Crystal; Symmetry; Case; Theory; Result
SnRa2O4; I4/mmm; -; r2SCAN; bulk modulus 99 GPa
CuBS2; Pna2_1; -; r2SCAN; bulk modulus 120 GPa
Zn27Se26; F-43m; (110) surface plane; r2SCAN; surface energy 0.38 J/m²
In2Ca2O5; Pnma; (110) surface plane; r2SCAN; surface energy 1.36 J/m²
Bi2Ca5SrBaSiO6; Amm2; -; r2SCAN; net magnetic moment 0.00 μB per atom
Al7GaLa7PbO24; P1; -; HSEsol; calculated band gap 2.12 eV
TaHf2ScC4; R-3m; -; r2SCAN; formation energy -0.90 eV per atom
WHfC2; P6_3/mmc; -; r2SCAN; "energy above competing phases 18 meV/atom; states at Fermi level 0.03 per eV per atom"